Computed values

* WMoTe4 (P-3m1), -1% uniaxial strain along [0001]: HSE06@PBE calculated band-gap energy 1.05 eV
* Li₄MgPbO₄ (C2/m): GGA-PBEsol electronic DOS in a window of about ±0.2 eV centered on the Fermi energy 0.131 states/eV per atom
* CuGaS₂ (P4/mmm): GGA-PBEsol minimum optical phonon frequency ω_min at the Γ point (imaginary modes negative) 66.70 1/cm
* GaAl₄As₅ (R3m), (11-20) in-plane biaxial strain of +1%, no out-of-plane cell relaxation: PET-OMat-S (machine-learned potential) strain energy 2.365 meV atom⁻¹, mean in-plane normal stress in the tension-positive convention 1.557 GPa
* Ga₃AsSb₂ (I-4m2): PET-OMat-S (machine-learned potential) volume 27.9 Å3/atom
* SrGaSn (P6₃/mmc): vdW-DF-C09 (remark: without LO-TO splitting) highest optical phonon frequency at Γ 197 1/cm
* Cd₂MgS₃ (P3m1), under biaxial strain of +1.2% in the (0001) plane: GGA-PBEsol volume 24.4 Å3/atom
* BeSiCTe, 2D sheet: GGA-PBE formation energy from the elements 0.60 eV per atom
* Hf₂Sn₂PtTe₁₀ (P3m1): DFT-LDA calculated band-gap energy 0.00 eV
* LaLuO₃ (P3m1), shear strain of +2.25% between the [0001] and [1-100] directions: GGA-PBE (remark: without LO-TO splitting) highest optical phonon frequency at Γ 512 1/cm
* MgCdZn8O10 (P3m1): GGA-PBEsol Hill shear modulus 37.10 GPa, Hill Young's modulus EH 102.1 GPa, elastic stiffness constant C11 189.8 GPa, elastic stiffness constant C12 114.6 GPa, elastic stiffness constant C13 104.9 GPa
* ScInAlN3 (P3m1), -2.25% biaxial strain in the (10-10) plane, other dimensions held: GGA-PBE effective mass of electrons 0.53 m_e